Computed values

Calculations on a shorted capacitor of wurtzite Al0.75Y0.25N (0001) between Ta-ended TaC(111) electrodes (8 cation planes thick, ordered alloy with zigzag chains of the rarer cation, rock-salt TaC strained to fit the film, abrupt single-domain model) with r2SCAN+rVV10 (remark: not checked against measurements; the electrode is strained by up to 6.2%) yield a ratio of the out-of-plane polarization in the middle of the film to that of the bulk of 100 %.
Calculations on a shorted capacitor of wurtzite Al0.86Sc0.14N (0001) between MoSi2(110) electrodes (8 cation planes thick, ordered alloy with zigzag chains of the rarer cation, tetragonal MoSi2 strained to fit the film, abrupt single-domain model) with r2SCAN+rVV10 (remark: not checked against measurements; the electrode is strained by up to 7.5%; an electrode reconstructed) yield a ratio of the out-of-plane polarization in the middle of the film to that of the bulk of 101 %.
With r2SCAN+rVV10, we obtain for a shorted BaTiO3-based FeCAP (P4mm phase, (001) orientation) with Pt(001) electrodes (17-cation-plane film, TiO2-ended, fcc Pt epitaxially strained to the film, abrupt interfaces, one polar domain, outermost cation layer at the top interface 100 % Al, positive bound charge at the top interface) (remark: not checked against measurements; carriers spilled into the film in r2SCAN+rVV10, so barriers and fields reflect a pinned band edge, not the interface) a ratio of the out-of-plane polarization in the middle of the film to that of the bulk of 81 %.
Calculations on a zero-bias junction of FE HfO2(001) (Pca2_1) with Ti-terminated TiN(111) on both sides (8 cation planes thick, rock-salt TiN strained to fit the film, abrupt single-domain model, polarization counted from cubic fluorite, with 1 O removed for each outermost cation at its top interface, polarized toward the top interface) with r2SCAN+rVV10 (remark: not checked against measurements) yield a ratio of the out-of-plane polarization in the middle of the film to that of the bulk of 87 %.